Calculated properties

LAK ΔSCF on r2SCAN geometries predicts that a Ga atom (with a share of the trapped electrons; neighbours O at 1.87, 1.95 and 2.01 Å; nearest metal Zn at 2.49 Å; 1.68 Å from the defect) at an O vacancy (charge 0; the missing O was bonded to 2 Ga and 1 Zn; nearest metals Zn at 1.6 Å, Ga at 1.7 Å, Ga at 2.4 Å, Ga at 3.1 Å and Ga at 3.2 Å) in amorphous Ga-Zn-O with Ga:Zn = 2:1 (remark: not checked against measurements; a learned potential made the glass) has a Ga 2p BE shift vs. mean Ga BE of the defect-free film of -0.60 eV.
HSE06 ΔSCF on r2SCAN geometries predicts that a Ga atom (neighbours O at 1.91, 1.95, 1.97, 1.97, 1.99 and 2.32 Å; nearest metal Ga at 2.80 Å; 2.36 Å from the defect) at interstitial H (charge +1; as a hydroxyl; nearest metals Ga at 2.3 Å, Ga at 2.4 Å, Ga at 2.7 Å, Ga at 2.9 Å and Ga at 3.1 Å) in amorphous Ga-Zn-O with Ga:Zn = 5:1 (remark: not checked against measurements; a learned potential made the glass; without the cell's charged background, about 0.2 eV higher per unit of positive charge) has a Ga 2p BE shift vs. mean Ga BE of the defect-free film of 0.06 eV.
PBEsol ΔSCF on r2SCAN geometries predicts that a pair made of an O vacancy defect and Ga-site Li (VO–LiGa) in β-Ga2O3 (charge -2, on the O site with 3 Ga at 1.84 to 1.94 Å and the Ga site with 6 O at 1.94 to 2.07 Å, atom: Ga with 3 O at 1.90 to 1.95 Å and 1 Ga at 2.46 Å, 1.6 Å from the defect) (remark: such values missed their lab check, which had only other elements) has a Ga 2p XPS chemical shift vs. the equivalent site in the defect-free crystal of -0.93 eV and a Ga 2p XPS chemical shift vs. the mean of all gallium sites in the defect-free crystal of -0.87 eV.
LAK ΔSCF on r2SCAN geometries predicts that a Ga atom (with a share of the trapped electrons; neighbours O at 1.88, 1.90 and 1.99 Å; nearest metal Zn at 2.34 Å; 4.6 Å from the defect) at interstitial H (charge -1; as a hydroxyl; nearest metals Zn at 2.5 Å, Zn at 2.6 Å, Zn at 3.0 Å, Ga at 3.0 Å and Zn at 3.2 Å) in amorphous Ga-Zn-O with Ga:Zn = 1:1 (remark: not checked against measurements; a learned potential made the glass; metals trap two of the electrons; without the cell's charged background, about 0.2 eV higher per unit of positive charge) has a Ga 2p BE shift vs. mean Ga BE of the defect-free film of -0.67 eV.
HSE06 ΔSCF on r2SCAN geometries gives a Mo interstitial (Mo_{i}) in GaN (charge +4, atom: Ga with 4 N at 1.84 to 2.13 Å, 1 Mo at 2.44 Å and 3 Ga at 2.59 to 2.69 Å, 2.4 Å from the defect) (remark: such values missed their lab check, which had only other elements) a Ga 2p binding energy shift with respect to the pristine bulk of 2.22 eV.
r2SCAN ΔSCF gives a Ga atom (with a share of the trapped electrons; neighbours O at 1.86, 1.89 and 1.91 Å; nearest metal Ga at 2.67 Å; 1.63 Å from the defect) at an O vacancy (charge 0; the missing O was bonded to 3 Ga; nearest metals Ga at 1.6 Å, Ga at 1.7 Å, Ga at 2.3 Å, Ga at 2.9 Å and Ga at 3.1 Å) in amorphous In-Ga-O with In:Ga = 1:2 (remark: not checked against measurements; a learned potential made the glass) a Ga 2p BE shift vs. mean Ga BE of the defect-free film of -0.33 eV.
HSE06 ΔSCF on r2SCAN geometries predicts that a Ga atom (with a share of the trapped electrons; neighbours O at 1.96, 2.01 and 2.03 Å; nearest metal Ga at 3.11 Å; 1.55 Å from the defect) at an O vacancy (charge 0; the missing O was bonded to 1 In and 3 Ga; nearest metals Ga at 1.5 Å, Ga at 2.0 Å, Ga at 2.4 Å, In at 2.5 Å and Ga at 3.2 Å) in amorphous phase of In-Ga-Zn-O with 1:4:1 cation stoichiometry (remark: not checked against measurements; a learned potential made the glass) has a Ga 2p BE shift vs. mean Ga BE of the defect-free film of -0.85 eV.
r2SCAN ΔSCF predicts that a Ga atom (neighbours O at 1.85, 1.86 and 1.90 Å; H at 1.57 Å; nearest metal Zn at 3.03 Å; 1.57 Å from the defect) at an O vacancy holding one H (charge +1; as H on metal; the missing O was bonded to 1 Ga and 2 Zn; nearest metals Ga at 1.8 Å, Zn at 1.9 Å, Zn at 2.1 Å, Zn at 2.9 Å and Ga at 3.3 Å) in amorphous In-Ga-Zn oxide (In:Ga:Zn = 2:1:3) (remark: not checked against measurements; a learned potential made the glass; without the cell's charged background, about 0.2 eV higher per unit of positive charge) has a Ga 2p BE shift vs. mean Ga BE of the defect-free film of 0.28 eV.